formula, space group, system, method, result
In5P2As3, I-4m2, -, GFN1-xTB (tight binding), G_Hill 17.90 GPa; VRH Young's modulus 48.72 GPa; c11 86.98 GPa; c12 37.88 GPa; c13 50.32 GPa; c33 75.45 GPa
Sc4TaTiCo6, I4/mmm, -, SevenNet-0 (machine-learned potential), G_Hill 29.40 GPa; VRH Young's modulus 82.36 GPa; c11 178.7 GPa; c12 112.8 GPa; c13 118.6 GPa; c33 189.0 GPa
SrPdBr6, R-3m, -, PET-MAD-S 1.6 (machine-learned potential), G_Hill 9.73 GPa; VRH Young's modulus 21.08 GPa; c11 11.70 GPa; c12 -0.01 GPa; c13 6.89 GPa; c33 48.60 GPa
Ag2InGaO4, P-3m1, -, SevenNet-0 (machine-learned potential), G_Hill 28.32 GPa; VRH Young's modulus 78.63 GPa; c11 157.5 GPa; c12 82.89 GPa; c13 75.04 GPa; c33 314.3 GPa
PbSi4, Imm2, on the lattice of SnSi4, PET-OMAD-S (machine-learned potential), G_Hill 34.79 GPa; VRH Young's modulus 90.98 GPa; ν_VRH 0.307; polycrystalline longitudinal sound velocity 5.148 km/s; polycrystalline shear wave velocity 2.715 km/s; elastic Debye temperature θD 320.2 K
Be2CuScTe4, Aem2, -, SevenNet-0+D3(BJ) (machine-learned potential), G_Hill 6.71 GPa; VRH Young's modulus 19.28 GPa; highest zone-center phonon frequency of the computed cell 425.1 cm-1; total-energy difference E − E(ordered I-42m) -1.653 meV/atom; ν_VRH 0.437; polycrystalline longitudinal sound velocity 3.395 km/s
HfTi5Sn4, P4/m, -, PET-OMat-S (machine-learned potential), G_Hill 54.89 GPa; VRH Young's modulus 139.9 GPa; c11 172.7 GPa; c12 80.64 GPa; c13 71.38 GPa; c33 144.2 GPa
LaTeSe2O, P4/nmm, -, MACE-MPA-0 (machine-learned potential), G_Hill 24.96 GPa; VRH Young's modulus 66.09 GPa; c11 114.5 GPa; c12 67.71 GPa; c13 38.82 GPa; c33 72.54 GPa